DFT results

With rev-vdW-DF2, we obtain for scission of surface-bound HCOOH into surface-bound HCO and OH on Ru(0001) predosed with Cl to 5.9 atoms/nm² (1.02 nm² cell) (remark: the barrier may be too high, as the path starts above the reactants' lowest state) a stretched C-O bond length in the TS geometry (bond breaking) of 2.04 angstrom, an abs(ν_imag) at the TS, rigid slab of 227 1/cm, a net adsorbate charge at the transition state from Bader analysis of -0.67 e and a ZPE(TS) − ZPE(reactant state) of -0.07 eV.